Hf2GaAl3 (space group R-3m) was studied in rev-vdW-DF2, where its mean density of states in a window of roughly ±0.4 eV centred on EF equals 0.360 states/eV per atom. Within r2SCAN+SOC, CaMg2Rh (space group Pnma) is found to have a mean density of states in a window of roughly ±0.4 eV centred on EF of 0.481 states/eV per atom. Within AM05, Ir2CoPt (space group P4mm) is found to have a mean density of states in a window of roughly ±0.4 eV centred on EF of 1.196 states/eV per atom, a spin polarization near the Fermi level of -14.28 % and a highest spin magnetic moment among all atomic sites of 1.429 μ_B. Within HISS, the neutral O vacancy (next to 1 Ir) in LiIrBi2O6 (space group R3) (30-atom cell) is found to have a mean density of states in a window of roughly ±0.4 eV centred on EF of 0.188 states/eV per atom.